Calculated properties

- monoclinic CaYb(CN2)Br2 (space group #8): r²SCAN shifted to the HSE06 gap + SOC refractive index at long wavelengths 1.96, electronic permittivity 3.84, refractive index at 589 nm 2.08, birefringence at long wavelengths 0.239, birefringence at 589 nm 0.268, onset of direct absorption at 1 per μm 2.67 eV
- monoclinic SrMn3(BO3)4 (space group #5): r²SCAN+U shifted to the HSE06 gap refractive index at long wavelengths 2.45, electronic permittivity 6.00, refractive index at 589 nm 1.59, birefringence at long wavelengths 0.420, birefringence at 589 nm 1.245, onset of direct absorption at 1 per μm 1.30 eV